Simulation summary

compound	space group	case	functional	remark	largest shift of a host atom [Å]
tetragonal intermetallic NaMnBi	P4/nmm, no. 129	H_i[0] defect, periodic cell with 24 atoms	GGA-PBEsol	-	0.183
monoclinic Sr4Au5Ge3 (strontium gold germanide)	Cm, no. 8	He_i[0] defect, periodic cell with 36 atoms	r²SCAN	-	0.595
tetragonal La2MnPt4Si3 (lanthanum manganese platinum silicide)	P-4m2, no. 115	La_i[0] defect, periodic cell with 30 atoms	GGA-PBEsol	not the ground state	2.253
trigonal CrMoCN	P-3m1, no. 164	N_i[0] defect, periodic cell with 32 atoms	r²SCAN	-	0.710
pyrite-type PdN2	-	Li_i[0] defect, periodic cell with 48 atoms	r²SCAN	-	0.238
tetragonal intermetallic Pt5Cu	P4/mmm, no. 123	C_i[0] defect, periodic cell with 24 atoms	r²SCAN	-	0.427
trigonal LiLuTe2 (lithium lutetium telluride)	P-3m1, no. 164	H_i[0] defect, periodic cell with 36 atoms	r²SCAN	-	0.388
tetragonal CdHgS2 (cadmium mercury sulfide)	I-42d, no. 122	Cu_i[0] defect, periodic cell with 32 atoms	r²SCAN	-	1.128